Computed values

According to r2SCAN meta-GGA, tetragonal CoCu₂SiS₄ (I4̄2m) has a bulk/shear modulus ratio of 2.31, a longitudinal sound velocity of 5.87 km/s, a speed of sound (transverse waves) of 3.08 km/s, an average speed of sound of 3.44 km/s, a ΘD of 394 K and a κ_min of 0.99 W/mK.

According to r2SCAN meta-GGA, Ti5Co4In (P4/mmm) (remark: metallic, and in good metals electrons carry most of the heat) has a bulk/shear modulus ratio of 1.94, a longitudinal sound velocity of 5.87 km/s, a speed of sound (transverse waves) of 3.24 km/s, an average speed of sound of 3.61 km/s, a ΘD of 441 K and a κ_min of 1.2 W/mK.

According to r2SCAN+rVV10, Rb2SeCl6 (Fm-3m) has a bulk/shear modulus ratio of 1.77, a longitudinal sound velocity of 3.25 km/s, a speed of sound (transverse waves) of 1.84 km/s, an average speed of sound of 2.05 km/s, a ΘD of 203 K and a κ_min of 0.43 W/mK.

According to r2SCAN+U, trigonal MnGeTeO₆ (P3̄1c) has a bulk/shear modulus ratio of 2.09, a longitudinal sound velocity of 6.33 km/s, a speed of sound (transverse waves) of 3.42 km/s, an average speed of sound of 3.81 km/s, a ΘD of 505 K and a κ_min of 1.4 W/mK.

At the r2SCAN meta-GGA level, Cr2Rh2N (R-3m) (remark: metallic, and in good metals electrons carry most of the heat) shows a bulk/shear modulus ratio of 1.60, a longitudinal sound velocity of 6.46 km/s, a speed of sound (transverse waves) of 3.77 km/s, an average speed of sound of 4.18 km/s, a ΘD of 551 K and a κ_min of 1.5 W/mK.

At the r2SCAN meta-GGA level, NbPd2Au2 (C2/m) (remark: metallic, and in good metals electrons carry most of the heat) shows a bulk/shear modulus ratio of 2.70, a longitudinal sound velocity of 4.51 km/s, a speed of sound (transverse waves) of 2.25 km/s, an average speed of sound of 2.52 km/s, a ΘD of 297 K and a κ_min of 0.78 W/mK.

According to r2SCAN meta-GGA, EuDyCuS3 (Pnma) has a bulk/shear modulus ratio of 1.66, a longitudinal sound velocity of 4.23 km/s, a speed of sound (transverse waves) of 2.45 km/s, an average speed of sound of 2.72 km/s, a ΘD of 292 K and a κ_min of 0.66 W/mK.

According to r2SCAN meta-GGA, Hf3FeRh2 (P4/mmm) (remark: metallic, and in good metals electrons carry most of the heat) has a bulk/shear modulus ratio of 3.12, a longitudinal sound velocity of 4.33 km/s, a speed of sound (transverse waves) of 2.05 km/s, an average speed of sound of 2.31 km/s, a ΘD of 268 K and a κ_min of 0.72 W/mK.

According to r2SCAN meta-GGA, monoclinic TaTi₃C (C2/m) (remark: metallic, and in good metals electrons carry most of the heat) has a bulk/shear modulus ratio of 2.67, a longitudinal sound velocity of 5.74 km/s, a speed of sound (transverse waves) of 2.87 km/s, an average speed of sound of 3.22 km/s, a ΘD of 388 K and a κ_min of 1.0 W/mK.

According to r2SCAN+rVV10, triclinic C₁₈H₂₄O₂ (P1̄) has a bulk/shear modulus ratio of 2.04, a longitudinal sound velocity of 4.19 km/s, a speed of sound (transverse waves) of 2.28 km/s, an average speed of sound of 2.54 km/s, a ΘD of 378 K and a κ_min of 1.2 W/mK.

At the r2SCAN meta-GGA level, monoclinic Y₆SiAs₂Se₃ (C2/m) (remark: metallic, and in good metals electrons carry most of the heat) shows a bulk/shear modulus ratio of 1.50, a longitudinal sound velocity of 5.26 km/s, a speed of sound (transverse waves) of 3.13 km/s, an average speed of sound of 3.46 km/s, a ΘD of 355 K and a κ_min of 0.76 W/mK.

According to r2SCAN+rVV10, NbTeBr3 (P2/c) has a bulk/shear modulus ratio of 2.38, a longitudinal sound velocity of 2.34 km/s, a speed of sound (transverse waves) of 1.22 km/s, an average speed of sound of 1.36 km/s, a ΘD of 131 K and a κ_min of 0.28 W/mK.

According to r2SCAN meta-GGA, orthorhombic RhTbO₃ (Pnma) has a bulk/shear modulus ratio of 2.68, a longitudinal sound velocity of 5.91 km/s, a speed of sound (transverse waves) of 2.95 km/s, an average speed of sound of 3.31 km/s, a ΘD of 437 K and a κ_min of 1.3 W/mK.

According to r2SCAN meta-GGA, tetragonal AuCuBa₂O₄ (P4/mmm) (remark: metallic, and in good metals electrons carry most of the heat) has a bulk/shear modulus ratio of 2.31, a longitudinal sound velocity of 4.02 km/s, a speed of sound (transverse waves) of 2.11 km/s, an average speed of sound of 2.36 km/s, a ΘD of 274 K and a κ_min of 0.70 W/mK.

At the r2SCAN meta-GGA level, Ba2ZnGa3 (Cm) (remark: metallic, and in good metals electrons carry most of the heat) shows a bulk/shear modulus ratio of 1.62, a longitudinal sound velocity of 3.24 km/s, a speed of sound (transverse waves) of 1.88 km/s, an average speed of sound of 2.09 km/s, a ΘD of 210 K and a κ_min of 0.45 W/mK.

At the r2SCAN meta-GGA level, fcc Pr (Fm3̄m) (remark: metallic, and in good metals electrons carry most of the heat) shows a bulk/shear modulus ratio of 2.16, a longitudinal sound velocity of 2.84 km/s, a speed of sound (transverse waves) of 1.52 km/s, an average speed of sound of 1.70 km/s, a ΘD of 152 K and a κ_min of 0.30 W/mK. As measured, Pr (P63/mmc) has a transverse speed of sound of 1.437 km/s (293 K). As measured, Pr (phase not stated) has a Debye temperature of 152 K (determined at low temperature). As measured, Pr (α-La type (dhcp), P63/mmc) has a longitudinal speed of sound of 2660 m/s.

According to r2SCAN meta-GGA, orthorhombic FeHfSi₂ (Immm) (remark: metallic, and in good metals electrons carry most of the heat) has a bulk/shear modulus ratio of 1.32, a longitudinal sound velocity of 5.92 km/s, a speed of sound (transverse waves) of 3.63 km/s, an average speed of sound of 4.01 km/s, a ΘD of 496 K and a κ_min of 1.3 W/mK.

At the r2SCAN meta-GGA level, cubic AlRhTiMg (F4̄3m) shows a bulk/shear modulus ratio of 2.09, a longitudinal sound velocity of 6.44 km/s, a speed of sound (transverse waves) of 3.48 km/s, an average speed of sound of 3.89 km/s, a ΘD of 468 K and a κ_min of 1.2 W/mK.

At the r2SCAN meta-GGA level, AgIO4 (I41/a) shows a bulk/shear modulus ratio of 3.55, a longitudinal sound velocity of 3.52 km/s, a speed of sound (transverse waves) of 1.59 km/s, an average speed of sound of 1.80 km/s, a ΘD of 221 K and a κ_min of 0.64 W/mK.

According to r2SCAN meta-GGA, V4MnIr5 (P4/mmm) (remark: metallic, and in good metals electrons carry most of the heat) has a bulk/shear modulus ratio of 2.16, a longitudinal sound velocity of 5.39 km/s, a speed of sound (transverse waves) of 2.89 km/s, an average speed of sound of 3.22 km/s, a ΘD of 401 K and a κ_min of 1.1 W/mK.

At the r2SCAN meta-GGA level, rhombohedral GeTa₃P₆O₂₄ (R3) shows a bulk/shear modulus ratio of 1.41, a longitudinal sound velocity of 5.54 km/s, a speed of sound (transverse waves) of 3.35 km/s, an average speed of sound of 3.70 km/s, a ΘD of 460 K and a κ_min of 1.2 W/mK.

At the r2SCAN meta-GGA level, Al16Si2B6O37 (C2/m) shows a bulk/shear modulus ratio of 1.74, a longitudinal sound velocity of 9.87 km/s, a speed of sound (transverse waves) of 5.63 km/s, an average speed of sound of 6.26 km/s, a ΘD of 860 K and a κ_min of 2.5 W/mK.

According to r2SCAN+rVV10, monoclinic C₅H₄MgN₂O₅ (P2₁) has a bulk/shear modulus ratio of 2.36, a longitudinal sound velocity of 5.54 km/s, a speed of sound (transverse waves) of 2.88 km/s, an average speed of sound of 3.22 km/s, a ΘD of 449 K and a κ_min of 1.4 W/mK.

According to r2SCAN meta-GGA, monoclinic Zr₆ZnN₃ (P2₁/m) (remark: metallic, and in good metals electrons carry most of the heat) has a bulk/shear modulus ratio of 1.79, a longitudinal sound velocity of 6.18 km/s, a speed of sound (transverse waves) of 3.50 km/s, an average speed of sound of 3.89 km/s, a ΘD of 460 K and a κ_min of 1.2 W/mK.